Simulation summary

Ca2PdCu3Sb4 (P-4m2) was studied in r2SCAN, where its R(450 nm) equals 47 %, its R(550 nm) equals 42 %, its R(633 nm) equals 36 % and its R(650 nm) equals 37 %. Within r2SCAN, Y5ScAl6 (Immm) is found to have a R(450 nm) of 59 %, a R(550 nm) of 61 %, a R(633 nm) of 60 % and a R(650 nm) of 60 %.